{"formula": "alpha-manganese molybdate", "xc": "r2SCAN meta-GGA", "remark": "not the ground state", "highest spin moment of any atom [μ_B]": 4.269}
{"formula": "BiC2InNb4", "sg": "No. 187", "case": "(11-20) slab, 8.1 Å film", "xc": "DFT (PBEsol)", "work function Φ [eV]": 3.93}
{"formula": "Ca3GaO", "sg": "No. 221", "case": "In-on-Ga substitution (In_Ga), 1 in 8", "xc": "DFT (PBEsol)", "ΔE_sub [eV]": -0.21}
{"formula": "BaCaSe4Sr2", "sg": "No. 10", "case": "Sb-on-Se substitution (Sb_Se) (next to 2 Ba, 1 Ca and 3 Sr), 1 in 16", "xc": "N12", "remark": "doubtful: it includes the strain energy of another functional's geometry", "ΔE_sub [eV]": 3.49}
{"formula": "MgSc2Zn", "sg": "No. 123", "xc": "PET-OMAD-S (machine-learned potential)", "C44 [GPa]": 56.59, "Poisson's ratio νH in the Hill approximation": 0.268, "polycrystalline longitudinal elastic wave velocity vl [km s⁻¹]": 5.153, "polycrystalline transverse sound velocity [km s⁻¹]": 2.902, "elastic Debye temperature θD [K]": 352.2}
{"formula": "BaGePd3", "sg": "No. 74", "case": "neutral Pd-site vacancy (V_Pd) (site 2 of 2), 30-atom cell", "xc": "r2SCAN+SOC", "mean density of states in a window of roughly ±0.4 eV centred on EF [states/eV per atom]": 0.400}
{"formula": "In5Zn2Zr4", "sg": "No. 10", "xc": "r2SCAN+D3(BJ)-ATM", "formation energy [eV per atom]": -0.41}
{"formula": "SSe3Sn2", "sg": "No. 31", "xc": "sX-LDA", "calculated max. energy gap near EF [eV]": 0.947, "calculated gap between the highest occupied and lowest unoccupied levels [eV]": 0.947}
{"formula": "L12 NbRh3", "case": "Ca-on-Nb substitution (Ca_Nb), 25% Ca", "xc": "r2SCAN meta-GGA", "mean density of states in a window of roughly ±0.4 eV centred on EF [states/eV per atom]": 0.783}
{"formula": "N5Ti3Zr2", "sg": "No. 71", "case": "neutral B interstitial defect (B_i), 50-atom cell, from the pure elements", "xc": "HSE06 hybrid DFT", "remark": "doubtful: it includes the strain energy of another functional's geometry", "ΔEf [eV]": 3.34}
{"formula": "Zr2O", "sg": "Pnnm", "xc": "r2SCAN+D3(BJ)-ATM", "average volume per atom [Å^3/atom]": 15.8}
{"formula": "Sr2GeSe4", "sg": "Ama2", "case": "As substituting for Se (3-fold site), 1 in 16", "xc": "r2SCAN+D3(BJ)", "net spin magnetization integrated over the cell [μ_B]": 1, "highest spin moment of any atom [μ_B]": 0.394}
{"formula": "Mg5Rh6Sn", "sg": "No. 12", "xc": "r2SCAN meta-GGA", "mean density of states in a window of roughly ±0.4 eV centred on EF [states/eV per atom]": 0.428}
{"formula": "CoFe2Ni2Pd", "case": "(100) surface slab, about 11 Å thick (on the ordered crystal's own axes)", "xc": "DFT (PBEsol)", "work function Φ [eV]": 4.40}
{"formula": "indium disilicate", "sg": "No. 12", "case": "Nb-on-Si substitution (Nb_Si), 25% Nb", "xc": "DFT-LDA", "remark": "doubtful: the moment doesn't fit the electron count, so bands are partly filled on this k-mesh", "net spin magnetization integrated over the cell [μ_B]": 0.610, "highest spin moment of any atom [μ_B]": 0.358}
{"formula": "TiMo3Si2C6", "sg": "P3m1", "xc": "DFT-LDA", "mean density of states in a window of roughly ±0.4 eV centred on EF [states/eV per atom]": 0.438}
{"formula": "Al4GeO10Ti", "sg": "No. 38", "case": "N-on-O substitution (N_O) (next to 2 Al and 1 Ti), 1 in 30", "xc": "DFT (PBEsol)", "net spin magnetization integrated over the cell [μ_B]": 1, "highest spin moment of any atom [μ_B]": 0.523}
{"formula": "Y2IrNi", "sg": "P21/m", "case": "(100) surface, 10.4 Å film", "xc": "HSE06 hybrid DFT", "calculated bandgap energy [eV]": 0.00}
{"formula": "InAl2BAs4", "sg": "R3m", "case": "neutral As-on-Al antisite (site 2 of 2), 32-atom cell", "xc": "r2SCAN meta-GGA", "mean radial shift ⟨Δr⟩ of the defect's first neighbours (negative if inward) [Å]": 0.122, "maximum host-atom displacement Δr_max [Å]": 0.144}
{"formula": "Co2Sc2Si", "sg": "No. 15", "case": "(010) slab, 10.0 Å film", "xc": "DFT (PBEsol)", "mean density of states in a window of roughly ±0.2 eV centred on EF [states/eV per atom]": 0.824}
{"formula": "Ga2OY4", "sg": "No. 139", "case": "(100) slab, 4.5 Å film", "xc": "HSE06 hybrid DFT", "calculated bandgap energy [eV]": 0.17}
{"formula": "CdS6Te2Zn7", "sg": "No. 156", "xc": "DFT (PBEsol)", "formation energy [eV per atom]": -0.64}
{"formula": "CoTi2", "sg": "No. 139", "case": "(001) slab, 9.5 Å film", "xc": "DFT (PBEsol)", "work function Φ [eV]": 4.24}
{"formula": "Ru2RhCo3Al6", "sg": "Pm", "case": "neutral Al-on-Ru antisite (site 1 of 2), 36-atom cell", "xc": "HSE06 hybrid DFT", "mean density of states in a window of roughly ±0.4 eV centred on EF [states/eV per atom]": 0.172}
{"formula": "MgAg8Sn2", "sg": "C2/m", "xc": "r2SCAN+rVV10", "remark": "doubtful: it includes the strain energy of another functional's geometry", "formation energy [eV per atom]": -0.02}
{"formula": "hafnium nitride", "sg": "No. 194", "case": "neutral Hf-site vacancy (V_Hf), 36-atom cell, Hf-rich", "xc": "r2SCAN meta-GGA", "ΔEf [eV]": 3.56}
{"formula": "CoV3", "sg": "No. 223", "case": "Mn-on-vanadium substitution (Mn_V), 1 in 24", "xc": "r2SCAN+rVV10", "remark": "doubtful", "ΔE_sub [eV]": 0.23}
{"formula": "Ti3CrAl2C2", "sg": "P3m1", "xc": "r2SCAN meta-GGA", "mean density of states in a window of roughly ±0.4 eV centred on EF [states/eV per atom]": 0.458}
{"formula": "YScTe", "sg": "P4/nmm", "case": "neutral Sc vacancy, 24-atom cell", "xc": "DFT (PBEsol)", "mean density of states in a window of roughly ±0.4 eV centred on EF [states/eV per atom]": 0.821}
{"formula": "Br6GePb2", "sg": "No. 162", "case": "nanosheet, 1 layer", "xc": "rVV10", "cleavage energy [J/m2]": 0.23}
{"formula": "Ni2Si2Y3", "sg": "No. 71", "case": "(100) slab, 8.0 Å film", "xc": "DFT (PBEsol)", "γ_surf [J/m2]": 1.65}
{"formula": "PdAuSn6Sb2", "case": "(100) film, about 12 Å thick (on the ordered crystal's own axes), with Pb for the outermost Sn", "xc": "DFT (PBEsol)", "mean density of states in a window of roughly ±0.2 eV centred on EF [states/eV per atom]": 0.384}